Crystal  System  Method  Remark  Onset of the O K-edge absorption (where the cross-section reaches 0.25 Mb) [eV]  Centroid of the O K-edge absorption (over 528 to 548 eV) [eV]  Peak energy of the O K-edge absorption (1st of 2 peaks) [eV]  Peak energy of the O K-edge absorption (2nd of 2 peaks) [eV]
low-density non-crystalline InGaZnO4 (mass density 4.75 g/cm³)  O atom (neighbours Zn at 1.85 Å (which has 3 O), Zn at 1.91 Å (4 O), In at 2.08 Å (6 O)), quenched structure 2, no defects, broadening of 1 eV, energy axis shifted so the ZnO peak matches experiment  r2SCAN with a full core hole  such values missed their lab check; a learned potential made the glass  531.31  538.43  535.1  540.5